Calculated properties

monoclinic HfO2 [P21/c], S on O's site, threefold O site, neutral, S relaxed off the site, 1e20 defects/cm³; HSE06 (partly with r²SCAN force constants) + T-matrix and Boltzmann transport (remark: the same calculation in r2SCAN missed its lab check; the host's anharmonic force constants fit less well than usual); mean phonon-defect scattering rate from the force-constant change alone (1.5 THz) 2.2 ns⁻¹; mean phonon-defect scattering rate from the force-constant change alone (2 THz) 9.3 ns⁻¹; mean phonon-defect scattering rate from the force-constant change alone (3 THz) 53 ns⁻¹; mean phonon-defect scattering rate from the force-constant change alone (4 THz) 65 ns⁻¹; mean phonon-defect scattering rate from the force-constant change alone (6 THz) 110 ns⁻¹; mean phonon-defect scattering rate from the force-constant change alone (8 THz) 120 ns⁻¹
gas-phase dissociative ionization e⁻ + AlMe(NEt2) → AlMe + NEt2⁺ (rearranged) + 2 e⁻; ωB97M-V//ωB97X-D3(BJ) (remark: not checked against measurements); thermochemical threshold energy at 0 K 7.25 eV
Cu [Fm-3m, No. 225], Ni-O pair (Ni on Cu's site and interstitial O), 108-site supercell, 3.15 Å apart, sharing 3 host neighbours, O beside 6 Cu; PBEsol on rescaled r²SCAN geometries (remark: not checked against measurements); binding energy (positive if they attract) -0.072 eV
vacant Si site on the Si/Ti-terminated (010) facet of TiSi (structure type FeB), ideal cut; RPBE + transition-state theory with r²SCAN vibrations (remark: the same calculation in r2SCAN missed its lab check on pure metals' adatoms; uses lower magnetic states in which it wasn't relaxed; this ideal face wouldn't be stable in equilibrium); log10 of the defect's own diffusion coefficient in cm²/s at 300 °C (across [001]) -10.1; log10 of the surface mass-transport diffusivity δD in cm³/s at 100 °C (across [001], stoichiometric crystal) -40.0; log10 of the surface mass-transport diffusivity δD in cm³/s at 300 °C (across [001], stoichiometric crystal) -29.2; log10 of the surface mass-transport diffusivity δD in cm³/s at 400 °C (across [001], stoichiometric crystal) -26.2
AlN, Ti(Al) center, neutral, 1 unpaired electron, 1e20 defects/cm³; HSE06 (partly with r²SCAN force constants) + T-matrix and Boltzmann transport (remark: the same calculation in r2SCAN missed its lab check; leaves out scattering by the defect's spin or reorientation); mean phonon-defect scattering rate from the mass change alone (2 THz) 0.075 ns⁻¹; mean phonon-defect scattering rate from the mass change alone (3 THz) 0.44 ns⁻¹; mean phonon-defect scattering rate from the mass change alone (4 THz) 1.7 ns⁻¹; mean phonon-defect scattering rate from the mass change alone (6 THz) 22 ns⁻¹; mean phonon-defect scattering rate from the mass change alone (8 THz) 41 ns⁻¹; mean phonon-defect scattering rate from the mass change alone (12 THz) 32 ns⁻¹
gaseous ZrCl4(OH2), name: aquatetrachlorozirconium; ωB97M-V//ωB97X-D3(BJ); Cl 3p share of the orbital emptied by vertical ionization 99 %; root-mean-square radius of the orbital emptied by vertical ionization 2.2 Å
CH3CH2CH3(ads) on Co(0001); rev-vdW-DF2 (remark: this method missed its lab check on binding energies); harmonic free energy of adsorption at 10 Pa (200 °C) 0.72 eV; harmonic free energy of adsorption at 10 Pa (300 °C) 0.94 eV; harmonic free energy of adsorption at 10 Pa (400 °C) 1.15 eV
nickel incorporated at one Al lattice site 1.1 Å beneath the Al3Ta(110) surface (Al-terminated); rev-vdW-DF2 (remark: this method missed its lab check on pure metals); substitution energy (Ni taken from ferromagnetic solid Ni, Al returned to solid Al) 0.47 eV; segregation energy (from the like site 4.0 Å deep, negative if this site is favored) -0.15 eV
otherwise H-terminated Si(111), reaction SiH2Cl2(g) → SiHCl2* + H* (dissociative adsorption) at two neighbouring top atoms (bare Si and bare Si), 1.15 nm² cell; HSE06-D3(BJ)//r²SCAN+rVV10 (remark: r2SCAN+rVV10 missed its lab check on barriers); activation barrier (from the adsorbed state) 0.13 eV; transition-state energy (relative to the separated reactants) -0.36 eV; reverse barrier 2.40 eV; overall barrier (largest rise from any state to a later one) 0.13 eV
isolated neutral P–Re atom pair, lowest electronic state found, head-on collision, by centre-of-mass energy; scalar-relativistic ωB97M-V (remark: not checked against measurements); distance of closest approach (at 1000 eV) 0.574 Å; distance of closest approach (at 3000 eV) 0.4043 Å
clean (100)-oriented TiN surface, reaction RuO4 → RuO3* + O* at a full inhibitor layer of ethanethiol (bound by EtSH → C2H5S* + ½ H2; 5.0 per nm²), less one molecule per cell,, 1.78 nm² cell, gas at 10 Pa; transition-state theory on r²SCAN+rVV10 (remark: not checked against measurements; its electronic state is in doubt; other bonds change too; the inhibitors move aside, over an unknown barrier; the product can fall back, so it assumes a further step that takes 1 s; with estimated vibrations); log10 of the net rate per site in s⁻¹, ignoring competing reactions (150 °C) -10.2; log10 of the net rate per site in s⁻¹, ignoring competing reactions (250 °C) -8.1; log10 of the net rate per site in s⁻¹, ignoring competing reactions (350 °C) -6.6
SiBrN(CH3)2* → SiN(CH3)2* + Br* on the Si-terminated TaSi2(10-12) surface; rev-vdW-DF2 (remark: not checked against measurements); reaction energy (each species adsorbed separately) -0.17 eV
InGaZnO4 in a low-density amorphous state at 4.75 g/cm³, Ga atom (bonded to 4 O; 3.65 Å from the defect) at interstitial H (charge -1; as H on metal; nearest metals In at 1.8 Å, Ga at 2.7 Å, Zn at 2.8 Å, Ga at 3.1 Å and In at 3.3 Å); HSE06 on r²SCAN geometries (remark: such values missed their lab check; a learned potential made the glass; usually not the lowest form at this charge); quadrupole coupling C_Q of ⁷¹Ga 25.8 MHz
aqueous binding of C2O4²⁻ to [Zn(H2O)6]²⁺ yielding [Zn(C2O4)(H2O)4] + 2 H2O, ligand, in any protonation state: oxalate; ωB97M-V/SMD//B3LYP-D4 with 12 explicit outer waters plus a DLPNO-CCSD(T) correction found without them (remark: the same calculation in ωB97M-V/SMD missed its lab check; the method's mean absolute error on like measurements is 2.3 log units); log10 of the binding constant at 25 °C 7.8
nitrogen substituting for oxygen in amorphous indium gallium zinc oxide (In:Ga:Zn = 2:1:2), at an O site originally bonded to Zn at 1.98 Å, In at 2.08 Å, In at 2.09 Å; r²SCAN (remark: a learned potential made the glass; not checked against measurements, and a related check on crystals missed; the RPA puts such levels lower in energy; one site in one model); transition level below conduction band (+1/-1) 0.54 eV
gaseous Ru(O)H2, name: dihydridooxoruthenium; ωB97M-V//ωB97X-D3(BJ) (remark: the singlet is spin-contaminated, so the true gap is probably about twice this); electronic energy of the singlet relative to the triplet 0.25 eV